Calculated properties

According to DFT-HSE06, monoclinic Ba4B8TeO19 (No. 9) has a computed electronic band gap of 5.65 eV. At the r²SCAN+U+rVV10 level, trigonal K3TlMn2Br8 (No. 164) shows a computed electronic band gap of 3.92 eV. According to DFT-HSE06, tetragonal Rb2AuPuO6 (No. 139) has a computed electronic band gap of 1.82 eV. In experiments on CdGa2Se4 (I-4), the band gap is 2.43 eV (defect chalcopyrite, 298 K). At the GW (G₀W₀@r²SCAN) level, defect chalcopyrite CdGa2Se4 shows a computed electronic band gap of 2.80 eV.